Q: What does PBEsol on r²SCAN geometries give for interstitial Pd diffusion in Hf (space group P6_3/mmc) (remark: the same calculation in r2SCAN missed its lab check)?
A: The E_saddle,max − E_sub is 2.40 eV.

Q: What does r2SCAN give for interstitial Ir diffusion in W (space group Pm-3n) (remark: this method missed its lab check)?
A: The E_saddle,max − E_sub is 8.05 eV.